non-crystalline HfO$_{2}$ with 6.7 surface OH groups per square nanometer, reaction O-H* + HfCpCl3 → O-HfCl3* + CpH (HfCpCl3 = trichloro(cyclopentadienyl)hafnium) at a full inhibitor layer of acetylacetone (enol) (bound by Hacac + OH* → C5H7O2* + H2O; 3.3 per nm²), 1.19 nm² surface unit cell / optB88-vdW//r2SCAN+rVV10 (remark: not checked against measurements; a surface atom is drawn up, over an unknown barrier; an unconfirmed saddle; one patch of a glass that a learned potential made) / ΔE$_{TS}$ (vs. separated reactants): 1.40 eV / shift of the transition-state energy by the inhibitor, inhibited less uninhibited surface, each at its best site: 2.57 eV
bare CoSi2(111), ending in a Si-Co-Si trilayer, reaction MoF6 → MoF5* + F*, 1.10 nm² cell / rev-vdW-DF2//r2SCAN+rVV10 (remark: not checked against measurements; a structure isn't fully relaxed; other bonds change too) / ΔE$_{r}$ for forming the adsorbed products from the non-interacting reactants: -2.37 eV
clean molybdenum (110) surface, Mo(CO)6 adsorbed on a full inhibitor layer of 3-hexyne (bound by hexyne → C6H9* + ½ H2; 3.3 per nm²), lateral cell area 1.54 nm², under 10 Pa of gas / transition-state theory on optB88-vdW//r2SCAN+rVV10 (remark: not checked against measurements; with estimated vibrations) / log10 of the equilibrium fractional coverage by the intact molecule at 250 °C, ignoring reactions: -7.7
clean copper (111) surface, reaction [C4H3S]* + Ru(tmm)(CO)3 → [C4H3S]Ru(tmm)(CO)2* + CO (Ru(tmm)(CO)3 = tricarbonyl(trimethylenemethane)ruthenium) at a full inhibitor layer of thiophene (bound by thiophene → C4H3S* + ½ H2; 4.7 per nm²), 1.48 nm² surface unit cell / optB88-vdW//r2SCAN+rVV10 (remark: not checked against measurements; other bonds change too) / net reaction energy with reactants and products at infinite separation: 1.52 eV
bare (100) face of TiN, reaction MoCl5 → MoCl4* + Cl* at a full inhibitor layer of diethyl disulfide (bound by Et2S2 → 2 C2H5S*; 2.8 per nm²), 1.78 nm² surface unit cell / r2SCAN+rVV10 / TS bond length of the reacting Mo–Cl pair: 3.46 Å / TS bond length of the reacting Cl–Ti pair: 2.27 Å
amorphous Si3N4 with 4.3 F and 4.3 NH per nm², methoxo(methyl)bis(methylcyclopentadienyl)hafnium adsorbed, 1.16 nm² cell / HSE06-D3(BJ)//r2SCAN+rVV10 (remark: not checked against measurements; one patch of a glass that a learned potential made; the slab has a lower form) / molecular ΔE$_{ads}$ (negative for binding): -1.18 eV
wurtzite CoO(0001) with 5.7 bridging OH per nm² (a model of native cobalt oxide), reaction HfCp2Me2 → Hf(C5H5)2Me* + Me* (HfCp2Me2 = bis(cyclopentadienyl)dimethylhafnium), 1.40 nm² surface unit cell / optB88-vdW//r2SCAN+rVV10 (remark: not checked against measurements; this method nearly closes the oxide's gap) / ΔE$_{rxn}$ (separated reactants → adsorbed products, surface annealed): -1.69 eV
OH-terminated hexagonal La$_{2}$O$_{3}$(0001) at a coverage of 10.0 OH nm⁻², reaction MoO2Cl2 → MoO2Cl* + Cl* at a full inhibitor layer of aniline (bound by aniline + OH* → C6H6N* + H2O; 3.3 per nm²), less one molecule per cell,, 1.20 nm² surface unit cell / HSE06-D3(BJ)//r2SCAN+rVV10 (remark: not checked against measurements; from a constrained structure, not a true saddle; the slab has a lower form; the surface has many forms, and lower ones may exist) / ΔE$_{TS}$ (vs. separated reactants): -1.48 eV / E$_{TS}$ − E$_{IS}$, with the adsorbed state as initial state (IS): 0.24 eV / shift of the transition-state energy by the inhibitor, inhibited less uninhibited surface, each at its best site: 1.75 eV
amorphous TiO$_{2}$ surface model with OH at 4.1 nm⁻² and a bound Mo(C$_{6}$H$_{6}$) species produced from Mo(C$_{6}$H$_{6}$)$_{2}$ with loss of C$_{6}$H$_{6}$, H2 adsorbed, lateral cell area 1.46 nm², under 10 Pa of gas / transition-state theory on optB88-vdW//r2SCAN+rVV10 (remark: not checked against measurements; one patch of a glass that a learned potential made; the precursor's own reaction is doubtful) / log10 of the equilibrium fractional coverage by the intact molecule at 250 °C, ignoring reactions: -6.0
amorphous MoO3 with 4.1 OH per nm² (a model of molybdenum's native oxide), reaction O-H* + Ru(EtCp)2 → O-Ru(EtCp)* + EtCpH (Ru(EtCp)2 = bis(ethylcyclopentadienyl)ruthenium) at a full inhibitor layer of bis(dimethylamino)dimethylsilane (bound by SiMe2(NMe2)2 + H* → SiC4H12N* + C2H7N; 2.0 per nm²), 1.46 nm² cell, gas at 10 Pa / transition-state theory on rev-vdW-DF2//r2SCAN+rVV10 (remark: not checked against measurements; a higher saddle may lie on the way; a spectator ligand has slipped on or left its metal; a structure isn't fully relaxed; no saddle was found; one patch of a glass that a learned potential made; the products lie above the transition state; with estimated vibrations) / log10 of the net rate per site in s⁻¹ at 150 °C, ignoring competing reactions: -23.8 / log10 of the net rate per site in s⁻¹ at 250 °C, ignoring competing reactions: -19.4 / log10 of the net rate per site in s⁻¹ at 350 °C, ignoring competing reactions: -16.3
non-crystalline SiO$_{2}$ with 4.1 surface OH groups per square nanometer, reaction O-H* + AlHMe2 → O-AlHMe* + CH4 (AlHMe2 = hydridodimethylaluminium) at a full inhibitor layer of (dimethylamino)trimethylsilane (bound by SiMe3(NMe2) + H* → SiC3H9* + C2H7N; 2.8 per nm²), lateral cell area 1.45 nm², under 10 Pa of gas / transition-state theory on ωB97M-V//r2SCAN+rVV10 (remark: not checked against measurements; one patch of a glass that a learned potential made; the slab has a lower form; with estimated vibrations) / activation energy for reaction out of the adsorbed state from the Arrhenius equation at 250 °C: 0.99 eV / lg(k/s⁻¹) for the reaction starting from the adsorbed state, 250 °C: 3.7 / log10(k$_{rev}$/s⁻¹) at 250 °C: -9.6 / log10 of the fraction of impinging molecules that react at 250 °C: -7.4
clean tungsten (110) surface, reaction Hf(NMe2)4 → C8H23HfN4* + H* (by C-H scission; Hf(NMe2)4 = tetrakis(dimethylamido)hafnium) at a full inhibitor layer of tris(dimethylamino)(methyl)silane (bound by SiMe(NMe2)3 → SiC5H15N2* + C2H6N*; 1.3 per nm²), lateral cell area 1.48 nm², under 10 Pa of gas / transition-state theory on rev-vdW-DF2//r2SCAN+rVV10 (remark: not checked against measurements; a product has no bond to the surface, and might desorb; an unconfirmed saddle; the inhibitors move aside, over an unknown barrier; with estimated vibrations) / log10(k$_{rev}$/s⁻¹) at 250 °C: 5.5
bare Ru(0001), reaction [C2H3O2]* + CoCp2 → C5H5* + [C2H3O2]Co(C5H5)* (CoCp2 = bis(cyclopentadienyl)cobalt) at a full inhibitor layer of acetic acid (bound by AcOH → C2H3O2* + ½ H2; 7.6 per nm²), 1.57 nm² cell, gas at 10 Pa / transition-state theory on optB88-vdW//r2SCAN+rVV10 (remark: not checked against measurements; from a constrained structure, not a true saddle; the final products' energy is unknown; with estimated vibrations) / log10 of the net rate per site in s⁻¹ at 150 °C, ignoring competing reactions: -59.3 / log10 of the net rate per site in s⁻¹ at 250 °C, ignoring competing reactions: -48.2 / log10 of the net rate per site in s⁻¹ at 350 °C, ignoring competing reactions: -40.5
non-crystalline Al$_{2}$O$_{3}$ with 7.2 surface OH groups per square nanometer, reaction O-[C4H11Si]* + MoO2Cl2 → O-MoOCl2(O[C4H11Si])* at a full inhibitor layer of butylsilane (bound by SiH3(nBu) + H* → SiC4H11* + H2; 2.7 per nm²), lateral cell area 1.11 nm², under 10 Pa of gas / transition-state theory on HSE06-D3(BJ)//r2SCAN+rVV10 (remark: not checked against measurements; from a constrained structure, not a true saddle; one patch of a glass that a learned potential made; the product can fall back, so it assumes a further step that takes 1 s; the slab has a lower form; with estimated vibrations) / log10 of the net rate per site in s⁻¹ at 250 °C, ignoring competing reactions: -2.2 / log10 of the net rate per site in s⁻¹ at 400 °C, ignoring competing reactions: -4.9 / log10 of the net rate per site in s⁻¹ at 550 °C, ignoring competing reactions: -6.6
hydroxylated ZrO$_{2}$($\bar{1}$11) in the monoclinic phase, with 4.5 bridging OH/nm², reaction Ru(acac)2(CO)2 → RuC12H14O6* (in which its C bonds to the surface's O; Ru(acac)2(CO)2 = bis(acetylacetonato)dicarbonylruthenium), lateral cell area 1.33 nm², under 10 Pa of gas / transition-state theory on ωB97M-V//r2SCAN+rVV10 (remark: r2SCAN+rVV10 missed its lab check on sticking probabilities; crowded by its periodic images; includes a rearrangement of the surface; the adsorbed molecule has a nearly broken bond; the saddle may be that of another motion; with estimated vibrations) / lg(k/s⁻¹) for the reaction starting from the adsorbed state, 250 °C: -12.6
NH$_{2}$/H-terminated Si(100)-(2×1) (one of each per dimer, all NH$_{2}$ on the same side of the dimer row), reaction Si-H* + Ru(EtCp)2 → Si-Ru(EtCp)* + EtCpH (Ru(EtCp)2 = bis(ethylcyclopentadienyl)ruthenium) at a full inhibitor layer of butanethiol (bound by BuSH + NH2* → C4H9S* + NH3; 3.4 per nm²), less one molecule per cell,, lateral cell area 1.18 nm², under 10 Pa of gas / transition-state theory on optB88-vdW//r2SCAN+rVV10 (remark: not checked against measurements; a spectator ligand has slipped on or left its metal; an unconfirmed saddle; with estimated vibrations) / log10(k$_{rev}$/s⁻¹) at 250 °C: 3.4 / log10 of the fraction of impinging molecules that react at 250 °C: -16.6
product state of O-H* + MoCp2H2 → O-MoH(C$_{5}$H$_{5}$)$_{2}$* + H$_{2}$ on a-Ta$_{2}$O$_{5}$ at 4.7 OH nm⁻², H2 adsorbed, lateral cell area 1.27 nm², under 10 Pa of gas / transition-state theory on rev-vdW-DF2//r2SCAN+rVV10 (remark: not checked against measurements; one patch of a glass that a learned potential made; the precursor's own reaction is doubtful; the slab has a lower form) / log10 of the equilibrium fractional coverage by the intact molecule at 250 °C, ignoring reactions: -8.0
clean NiSi(010) facet (space group No. 62 in the Pnma setting, shortest lattice vector b), Mo(CO)6 adsorbed, 1.13 nm² surface unit cell / r2SCAN+rVV10 (remark: the slab has a lower form) / adsorption-induced dipole moment per cell, positive if its positive end points away from the surface: -0.16 e Å / work function change upon adsorption: 0.27 eV / shift in the adsorption energy due to zero-point vibrations: -0.01 eV / entropy change on adsorption (harmonic approximation, 250 °C, 1 bar): -218 J/(mol K)
wurtzite-phase ZnO(0001) hydroxylated to a coverage of 5.6 bridge-bonded OH per nm², reaction Mo(CO)6 → Mo(CO)5* + CO, lateral cell area 1.08 nm², under 10 Pa of gas / transition-state theory on optB88-vdW//r2SCAN+rVV10 (remark: not checked against measurements; the polar slab has an unscreened field) / Arrhenius activation energy for product desorption into the gas phase at 250 °C: 0.20 eV / log10(k$_{des}$/s⁻¹) of the gaseous product at 250 °C: 12.9
clean C54-TiSi$_{2}$(001), reaction Ru(EtCp)(dmpd) → C14H19Ru* + H* (by C-H scission; Ru(EtCp)(dmpd) = (2,4-dimethylpentadienyl)(ethylcyclopentadienyl)ruthenium), 1.57 nm² surface unit cell / r2SCAN+rVV10 (remark: the slab has a lower form) / C–H separation at the saddle point for the bond that breaks: 1.37 Å / lower limit on the imaginary-mode wavenumber at the TS: 950 cm-1 / zero-point energy correction to the transition-state energy relative to the separated reactants: -0.22 eV
Cu2O(100) with 5.6 bridging OH per nm² (a model of copper's native oxide), carrying the product of O-H* + Ru(EtCp)(dmpd) → O-Ru(EtCp)* + Hdmpd, reaction Ru(EtCp)* + H2 → RuH(EtCp)* + H* (with that H on an atom that held the fragment), lateral cell area 1.43 nm², under 10 Pa of gas / transition-state theory on optB88-vdW//r2SCAN+rVV10 (remark: not checked against measurements; the precursor's own reaction is doubtful; the product can fall back, so it assumes a further step that takes 1 s) / log10 of the net rate per site in s⁻¹ at 150 °C, ignoring competing reactions: -11.6 / log10 of the net rate per site in s⁻¹ at 250 °C, ignoring competing reactions: -11.4 / log10 of the net rate per site in s⁻¹ at 350 °C, ignoring competing reactions: -11.2 / log10 of the net rate per site in s⁻¹ at 450 °C, ignoring competing reactions: -11.1
Si0.5Ge0.5(100)-(2×1), with one H on each dimer atom, reaction Ge-H* + MoO2Cl2 → Ge-MoO2Cl* + HCl, 1.22 nm² cell / optB88-vdW//r2SCAN+rVV10 (remark: r2SCAN+rVV10 missed its lab check on barriers; one random arrangement of the alloy) / E$_{TS}$ − E$_{IS}$, with the adsorbed state as initial state (IS): 1.12 eV / ΔE$_{TS}$ (vs. separated reactants): 0.59 eV
Si(100)-(2×1), with one NH2 and one H on each dimer, and every NH2 on the same side of the row versus amorphous SiO2 with 4.1 OH per nm², initial uptake of Mo(CO)6 with no inhibitor, under 10 Pa of precursor / transition-state theory on rev-vdW-DF2//r2SCAN+rVV10 (no better than guessing on published processes) (remark: this method missed its lab check on sticking probabilities; first steps on ideal surfaces, not a film's selectivity; one patch of a glass that a learned potential made; the slab has a lower form; this approach missed its lab check on selectivity) / log10 of the nitrided Si-to-SiO$_{2}$ uptake rate ratio (150 °C): -4.2 / log10 of the nitrided Si-to-SiO$_{2}$ uptake rate ratio (250 °C): -3.3 / log10 of the nitrided Si-to-SiO$_{2}$ uptake rate ratio (350 °C): -2.7
bare Rh(111), reaction MoF6 → MoF5* + F*, 0.99 nm² cell / rev-vdW-DF2//r2SCAN+rVV10 (remark: r2SCAN+rVV10 missed its lab check on barriers; its electronic state is in doubt; r2SCAN+rVV10's magnetism here may be an artefact) / E$_{TS}$ − E$_{IS}$, with the adsorbed state as initial state (IS): 0.42 eV / ΔE$_{TS}$ (vs. separated reactants): -0.46 eV
bare (100) face of TiC, reaction Ru(EtCp)2 → C14H17Ru* + H* (by C-H scission; Ru(EtCp)2 = bis(ethylcyclopentadienyl)ruthenium) at a full inhibitor layer of butanethiol (bound by BuSH → C4H9S* + H*; 2.5 per nm²), 1.21 nm² surface unit cell / r2SCAN+rVV10 (remark: an unconfirmed saddle) / TS bond length of the reacting C–H pair: 1.28 Å / TS bond length of the reacting H–Ti pair: 3.10 Å / r‡(C–C) of the reacting pair: 1.52 Å